First-principles data

- α-cristobalite SiO2(101) with 4.9 single silanols per nm², C atom (in C5H15N2Si; bonded to 3 H and Si) of the adsorbed product of the step O-H* + SiMe2(NMe2)2 → O-SiMe(NMe2)2* + CH4, coverage 0.61 per nm²: HSE06 ΔSCF on r²SCAN+rVV10 geometries (remark: not checked against measurements; the product may have lower forms) core-level C 1s binding-energy shift (relative to C bonded to 3 H and Si in gaseous SiMe2(NMe2)2) 0.25 eV
- Ru(0001), with a quarter layer of O in hcp hollows (2×2), C atom (in C9H9O3Ru; bonded to 2 H, C and Ru; C-C 1.43 Å, C-Ru 2.23 Å) of the adsorbed product of the step Ru(dmbd)(CO)3 → C9H9O3Ru* + H* (Ru(dmbd)(CO)3 dissociates at a C-H bond of one of the diene's methyls; dmbd = 2,3-dimethylbutadiene), coverage 0.99 per nm²: PBEsol ΔSCF on r²SCAN+rVV10 geometries (remark: not checked against measurements; the product may have lower forms) core-level C 1s binding-energy shift (relative to C bonded to 2 H, C and Ru in gaseous Ru(dmbd)(CO)3, after adding the adsorbate-free surface's work function) -1.15 eV